Calculated properties

compound; symmetry; theory; result
Zr4PdPt3; Pm; DFT (r2SCAN); "Bader volume averaged over Zr sites 13.8 Å³; Bader volume averaged over Pd sites 22.3 Å³; Bader volume averaged over Pt sites 25.1 Å³"
AmMnCsSe3; Cmcm; r2SCAN+rVV10; "Bader volume averaged over Cs sites 38.4 Å³; Bader volume averaged over Mn sites 14.5 Å³; Bader volume averaged over Am sites 21.1 Å³; Bader volume averaged over Se sites 37.9 Å³"
RhFeYGe2; I-4m2; DFT (r2SCAN); "Bader volume averaged over Y sites 15.5 Å³; Bader volume averaged over Fe sites 13.0 Å³; Bader volume averaged over Rh sites 19.7 Å³; Bader volume averaged over Ge sites 18.9 Å³"
Mg2CaSrF8; I-4; DFT (r2SCAN); "Bader volume averaged over Sr sites 15.5 Å³; Bader volume averaged over Ca sites 11.4 Å³; Bader volume averaged over Mg sites 5.0 Å³; Bader volume averaged over F sites 15.3 Å³"
BaCdSb2; I4/mmm; r2SCAN+rVV10; "Bader volume averaged over Ba sites 28.4 Å³; Bader volume averaged over Cd sites 22.1 Å³; Bader volume averaged over Sb sites 38.3 Å³"
TlAgMn2Br6; C2/c; r2SCAN+U+rVV10; "Bader volume averaged over Tl sites 30.3 Å³; Bader volume averaged over Ag sites 24.0 Å³; Bader volume averaged over Mn sites 15.3 Å³; Bader volume averaged over Br sites 38.3 Å³"
YbTm2Se4; Pnma; r2SCAN+rVV10; "Bader volume averaged over Tm sites 15.1 Å³; Bader volume averaged over Yb sites 16.7 Å³; Bader volume averaged over Se sites 32.3 Å³"
InLa3Ge; Fmmm; DFT (r2SCAN); "Bader volume averaged over La sites 27.0 Å³; Bader volume averaged over In sites 37.6 Å³; Bader volume averaged over Ge sites 32.6 Å³"
Ag2CaF12; P-4m2; r2SCAN+rVV10; "Bader volume averaged over Ag sites 9.9 Å³; Bader volume averaged over Ca sites 12.1 Å³; Bader volume averaged over F sites 14.4 Å³"
Na4In3GaS8; R-3m; DFT (r2SCAN); "Bader volume averaged over Na sites 9.2 Å³; Bader volume averaged over In sites 14.8 Å³; Bader volume averaged over Ga sites 11.1 Å³; Bader volume averaged over S sites 29.2 Å³"
Pd9Ba3SbP2; P-3m1; DFT (r2SCAN); "Bader volume averaged over Ba sites 25.5 Å³; Bader volume averaged over Pd sites 22.4 Å³; Bader volume averaged over Sb sites 24.1 Å³; Bader volume averaged over P sites 14.5 Å³"
Mo7Hf; Im-3m; DFT (r2SCAN); "Bader volume averaged over Hf sites 12.9 Å³; Bader volume averaged over Mo sites 16.6 Å³"
Al2NaCsI8; P-3; r2SCAN+rVV10; "Bader volume averaged over Cs sites 43.3 Å³; Bader volume averaged over Na sites 10.1 Å³; Bader volume averaged over Al sites 6.8 Å³; Bader volume averaged over I sites 53.3 Å³"
MgH2; Pbca; DFT (r2SCAN); "Bader volume averaged over Mg sites 5.6 Å³; Bader volume averaged over H sites 10.6 Å³"
ordered Cd0.5Zn0.5Te; Cm; r2SCAN+rVV10; "Bader volume averaged over Cd sites 23.9 Å³; Bader volume averaged over Zn sites 17.3 Å³; Bader volume averaged over Te sites 41.9 Å³"
CaLaPtGe2; C2/m; DFT (r2SCAN); "Bader volume averaged over Ca sites 14.8 Å³; Bader volume averaged over La sites 22.4 Å³; Bader volume averaged over Pt sites 27.7 Å³; Bader volume averaged over Ge sites 26.8 Å³"